Calculated properties

| crystal | method | electron barrier [eV] |
|---|---|---|
| film of Ir(111) on rock salt-type ScN(001) | r²SCAN+rVV10 with HSE06 band edges | 0.08 |